Computed values

With r2SCAN+rVV10, we obtain for a neutral V vacancy (site 2 of 2) in V2CrGaO6 in R3 (40-atom cell) a net μ_spin per cell of 1 μB and a largest local spin magnetic moment μ_spin of 2.469 μB. Calculations on a neutral oxygen vacancy (VO) (next to 1 Ir and 5 Li) in Li₃IrO₄ in P1̄ (32-atom host supercell) with AM05 (remark: doubtful: the moment doesn't fit the electron count, so bands are partly filled on this k-mesh) yield a net μ_spin per cell of 0.845 μB and a largest local spin magnetic moment μ_spin of 0.873 μB.